Calculated properties

When half-Heusler FeTaSb is calculated with HSE03, the calculated smallest direct gap is 2.262 eV. When WTiO5 in #25 (uniaxial strain ε = +0.8% along [010]) is calculated with PBE, the calculated smallest direct gap is 0.541 eV. We ran HSE06 on AlGaIn2O6 in #187 and found that its calculated smallest direct gap is 3.880 eV. We ran PBE on TiHfSrBaO6 in #47 (uniaxial strain ε = +0.75% along [001]) and found that its calculated smallest direct gap is 2.433 eV.